Simulation summary

β-silicon nitride, interstitial rhodium atom (Rh<sub>i</sub>), total magnetization (μB): 1 for q = 0, 0 for q = -1 / HSE06 + one-dimensional multiphonon theory (remark: the carrier changes its orbital on the way; such values missed their lab check badly, and real capture can be far faster) / electron capture cross section by direct multiphonon emission at 300 K for the defect in charge state 0: 1.6e-17 cm² / electron capture cross section by direct multiphonon emission at 150 K for the defect in charge state 0: 7.6e-18 cm² / electron capture cross section by direct multiphonon emission at 450 K for the defect in charge state 0: 2.6e-17 cm² / nonradiative electron capture coefficient at 300 K, direct multiphonon emission, for a center initially in charge state 0: 2.1e-10 cm³/s / thermal activation energy of σ<sub>n</sub> near 300 K, electron capture at q = 0: 0.03 eV
wurtzite GaN (space group P63mc), Na on Ga's site, net spin 2 μB at charge 0 and 1 μB at charge -1 / HSE06 + one-dimensional multiphonon theory (remark: the carrier changes its orbital on the way; from an extrapolated curve; other routes probably dominate; depends on where the coupling is taken; such values missed their lab check badly, and real capture can be far faster) / direct multiphonon-emission cross section for valence-band hole capture at 300 K, q = -1: 2.7e-15 cm² / direct multiphonon-emission cross section for valence-band hole capture at 150 K, q = -1: 3.1e-15 cm² / direct multiphonon-emission cross section for valence-band hole capture at 450 K, q = -1: 3.2e-15 cm² / hole trapping coefficient at 300 K via direct multiphonon emission, trap charge state -1 prior to capture: 2.7e-08 cm³/s / local Arrhenius activation energy of the cross-section for capturing a hole at charge -1, near 300 K: 0.01 eV
hexagonal La2O3 (space group P-3m1), Y on La's site, net spin 1 μB at charge +1 and 0 μB at charge 0 / HSE06 + one-dimensional multiphonon theory (remark: the host also self-traps holes; from an extrapolated curve; such values missed their lab check badly, and real capture can be far faster) / direct multiphonon-emission cross section for valence-band hole capture at 300 K, q = 0: 7.4e-16 cm² / direct multiphonon-emission cross section for valence-band hole capture at 150 K, q = 0: 2.6e-16 cm² / direct multiphonon-emission cross section for valence-band hole capture at 450 K, q = 0: 1.2e-15 cm² / hole trapping coefficient at 300 K via direct multiphonon emission, trap charge state 0 prior to capture: 5.8e-09 cm³/s / local Arrhenius activation energy of the cross-section for capturing a hole at charge 0, near 300 K: 0.04 eV
Si (silicon), iron substitutional (Fe<sub>Si</sub>), total magnetization (μB): 3 for q = +1, 4 for q = 0 / HSE06 + one-dimensional multiphonon theory (remark: the spin is unsure; the carrier changes its orbital on the way; from an extrapolated curve; such values missed their lab check badly, and real capture can be far faster) / direct multiphonon-emission cross section for valence-band hole capture at 300 K, q = 0: 4.1e-14 cm² / direct multiphonon-emission cross section for valence-band hole capture at 150 K, q = 0: 6.1e-14 cm² / direct multiphonon-emission cross section for valence-band hole capture at 450 K, q = 0: 3.1e-14 cm² / hole trapping coefficient at 300 K via direct multiphonon emission, trap charge state 0 prior to capture: 6.4e-07 cm³/s / local Arrhenius activation energy of the cross-section for capturing a hole at charge 0, near 300 K: -0.02 eV
monoclinic hafnia, hafnium vacancy (V<sub>Hf</sub>), total magnetization (μB): 1 for q = -3, 0 for q = -4 / HSE06 + one-dimensional multiphonon theory (remark: one charge is never the lowest (negative U); the carrier changes its orbital on the way; the host also self-traps holes; from an extrapolated curve; other routes probably dominate; such values missed their lab check badly, and real capture can be far faster) / direct multiphonon-emission cross section for valence-band hole capture at 300 K, q = -4: 5.3e-15 cm² / direct multiphonon-emission cross section for valence-band hole capture at 150 K, q = -4: 6.6e-15 cm² / direct multiphonon-emission cross section for valence-band hole capture at 450 K, q = -4: 4.9e-15 cm² / hole trapping coefficient at 300 K via direct multiphonon emission, trap charge state -4 prior to capture: 3.5e-08 cm³/s / local Arrhenius activation energy of the cross-section for capturing a hole at charge -4, near 300 K: 0.00 eV
CuAu-type InGaAs<sub>2</sub>, substitutional niobium impurity at the gallium site (Nb<sub>Ga</sub>), total magnetization (μB): 1 for q = +1, 2 for q = 0 / HSE06 + one-dimensional multiphonon theory (remark: other routes probably dominate; depends on where the coupling is taken; such values missed their lab check badly, and real capture can be far faster) / direct multiphonon-emission cross section for valence-band hole capture at 300 K, q = 0: 4.7e-20 cm² / direct multiphonon-emission cross section for valence-band hole capture at 150 K, q = 0: 8.3e-21 cm² / direct multiphonon-emission cross section for valence-band hole capture at 450 K, q = 0: 1.3e-19 cm² / hole trapping coefficient at 300 K via direct multiphonon emission, trap charge state 0 prior to capture: 8.3e-13 cm³/s / local Arrhenius activation energy of the cross-section for capturing a hole at charge 0, near 300 K: 0.07 eV
sinoite (disilicon dinitride oxide), substitutional zinc impurity at the silicon site (Zn<sub>Si</sub>), total magnetization (μB): 1 for q = -1, 0 for q = -2 / DD-r²SCAN + one-dimensional multiphonon theory with HSE06 coupling (remark: from an extrapolated curve; other routes probably dominate; such values missed their lab check badly, and real capture can be far faster) / direct multiphonon-emission cross section for valence-band hole capture at 300 K, q = -2: 4e-18 cm²
InGaZnO4 (space group P2/m), vacancy of Zn, with its cations ordered, net spin 1 μB at charge +1 and 0 μB at charge 0 / HISS + one-dimensional multiphonon theory with HSE06 coupling (remark: one charge is never the lowest (negative U); from an extrapolated curve; such values missed their lab check badly, and real capture can be far faster) / direct multiphonon-emission cross section for valence-band hole capture at 300 K, q = 0: 1.1e-14 cm²
quartz (silica) (space group P3<sub>2</sub>21), interstitial sodium atom (Na<sub>i</sub>), spin magnetic moments of 1 and 0 μB in charge states 0 and -1, respectively, metastable in charge state 0 / HISS + one-dimensional multiphonon theory with HSE06 coupling (remark: one charge is never the lowest (negative U); near or past the s-wave limit, so it only shows fast capture; such values missed their lab check badly, and real capture can be far faster) / electron capture cross section by direct multiphonon emission at 300 K for the defect in charge state 0: 2.9e-13 cm²
4H-SiC (space group P63mc), Pt on Si's site, on the hexagonal site of Si, net spin 3 μB at charge -1 and 2 μB at charge -2 / HISS + one-dimensional multiphonon theory with HSE06 coupling (remark: from an extrapolated curve; such values missed their lab check badly, and real capture can be far faster) / electron capture cross section by direct multiphonon emission at 300 K for the defect in charge state -1: 7.5e-18 cm²
bixbyite In2O3 (space group Ia-3), vanadium (V, which isn't a vacancy) on In's site, on the In site with 6 O neighbours at a mean 2.19 Å, net spin 1 μB at charge +1 and 2 μB at charge 0 / r²SCAN + one-dimensional multiphonon theory with HSE06 coupling (remark: one charge would lose its carrier to a band; the host also self-traps holes; from an extrapolated curve; other routes probably dominate; such values missed their lab check badly, and real capture can be far faster) / direct multiphonon-emission cross section for valence-band hole capture at 300 K, q = 0: 1.5e-20 cm²
InP (indium phosphide), phosphorus vacancy (V<sub>P</sub>), total magnetization (μB): 0 for q = +3, 1 for q = +2 / DD-r²SCAN + one-dimensional multiphonon theory with HSE06 coupling (remark: one charge is never the lowest (negative U); other routes probably dominate; such values missed their lab check badly, and real capture can be far faster) / direct multiphonon-emission cross section for valence-band hole capture at 300 K, q = +2: 3e-19 cm²
corundum (aluminum oxide), substitutional ruthenium impurity at the aluminum site (Ru<sub>Al</sub>), total magnetization (μB): 3 for q = +2, 2 for q = +1 / r²SCAN + one-dimensional multiphonon theory with HSE06 coupling (remark: depends on where the coupling is taken; such values missed their lab check badly, and real capture can be far faster) / direct multiphonon-emission cross section for valence-band hole capture at 300 K, q = +1: 1.1e-19 cm²
m-zirconium dioxide, substitutional tellurium impurity at the oxygen site (Te<sub>O</sub>), 4-coordinate O site, mean O–Zr bond length 2.21 Å, spin-only moments 0 μB (charge +4) and 1 μB (charge +3) / HSE06 + one-dimensional multiphonon theory (remark: it has rearranged away from the named sites; one charge is never the lowest (negative U); an unsure charge correction; from an extrapolated curve; other routes probably dominate; such values missed their lab check badly, and real capture can be far faster) / electron capture cross section by direct multiphonon emission at 300 K for the defect in charge state +4: 1.3e-15 cm² / electron capture cross section by direct multiphonon emission at 150 K for the defect in charge state +4: 9.7e-16 cm² / electron capture cross section by direct multiphonon emission at 450 K for the defect in charge state +4: 2.3e-15 cm² / nonradiative electron capture coefficient at 300 K, direct multiphonon emission, for a center initially in charge state +4: 8.9e-09 cm³/s / thermal activation energy of σ<sub>n</sub> near 300 K, electron capture at q = +4: 0.03 eV
GaAs (gallium arsenide), arsenic vacancy (V<sub>As</sub>), total magnetization (μB): 0 for q = +1, 1 for q = 0 / r²SCAN + one-dimensional multiphonon theory with HSE06 coupling (remark: one charge is never the lowest (negative U); the carrier changes its orbital on the way; from an extrapolated curve; such values missed their lab check badly, and real capture can be far faster) / electron capture cross section by direct multiphonon emission at 300 K for the defect in charge state +1: 4.9e-15 cm²
β-Ga2O3 (space group C2/m), Ag on Ga's site, on the Ga site with 6 O neighbours at a mean 2.00 Å, net spin 1 μB at charge +1 and 2 μB at charge 0 / HSE06 + one-dimensional multiphonon theory (remark: other routes probably dominate; depends on where the coupling is taken; such values missed their lab check badly, and real capture can be far faster) / electron capture cross section by direct multiphonon emission at 300 K for the defect in charge state +1: 5.5e-23 cm² / electron capture cross section by direct multiphonon emission at 150 K for the defect in charge state +1: 7.2e-24 cm² / electron capture cross section by direct multiphonon emission at 450 K for the defect in charge state +1: 7.2e-22 cm² / nonradiative electron capture coefficient at 300 K, direct multiphonon emission, for a center initially in charge state +1: 1.2e-15 cm³/s / thermal activation energy of σ<sub>n</sub> near 300 K, electron capture at q = +1: 0.14 eV
zinc-blende SiGe, interstitial cobalt atom (Co<sub>i</sub>), atomically ordered alloy, net magnetization 2 μB/cell (q = +1), 3 μB/cell (q = 0) / DD-r²SCAN + one-dimensional multiphonon theory with HSE06 coupling (remark: other routes probably dominate; such values missed their lab check badly, and real capture can be far faster) / electron capture cross section by direct multiphonon emission at 300 K for the defect in charge state +1: 1.1e-16 cm²
wurtzite ZnO (space group P63mc), Mn on Zn's site, net spin 3 μB at charge +2 and 4 μB at charge +1 / HISS + one-dimensional multiphonon theory with HSE06 coupling (remark: from an extrapolated curve; other routes probably dominate; such values missed their lab check badly, and real capture can be far faster) / electron capture cross section by direct multiphonon emission at 300 K for the defect in charge state +2: 1e-22 cm²
cubic diamond (carbon), interstitial hydrogen atom (H<sub>i</sub>), total magnetization (μB): 0 for q = +1, 1 for q = 0 / r²SCAN + one-dimensional multiphonon theory with HSE06 coupling (remark: from an extrapolated curve; other routes probably dominate; such values missed their lab check badly, and real capture can be far faster) / electron capture cross section by direct multiphonon emission at 300 K for the defect in charge state +1: 9.7e-24 cm²
monoclinic HfZrO<sub>4</sub> (HZO) (space group Pc), substitutional tungsten impurity at the hafnium site (W<sub>Hf</sub>), total magnetization (μB): 3 for q = -1, 2 for q = -2 / HSE06 + one-dimensional multiphonon theory (remark: one charge is never the lowest (negative U); from an extrapolated curve; such values missed their lab check badly, and real capture can be far faster) / electron capture cross section by direct multiphonon emission at 300 K for the defect in charge state -1: 2.9e-17 cm² / electron capture cross section by direct multiphonon emission at 150 K for the defect in charge state -1: 4.4e-18 cm² / electron capture cross section by direct multiphonon emission at 450 K for the defect in charge state -1: 7.1e-17 cm² / nonradiative electron capture coefficient at 300 K, direct multiphonon emission, for a center initially in charge state -1: 2.6e-10 cm³/s / thermal activation energy of σ<sub>n</sub> near 300 K, electron capture at q = -1: 0.06 eV
zinc-blende boron arsenide, substitutional cobalt impurity at the boron site (Co<sub>B</sub>), total magnetization (μB): 2 for q = 0, 3 for q = -1 / DD-r²SCAN + one-dimensional multiphonon theory with HSE06 coupling (remark: from an extrapolated curve; other routes probably dominate; such values missed their lab check badly, and real capture can be far faster) / direct multiphonon-emission cross section for valence-band hole capture at 300 K, q = -1: 1.5e-17 cm²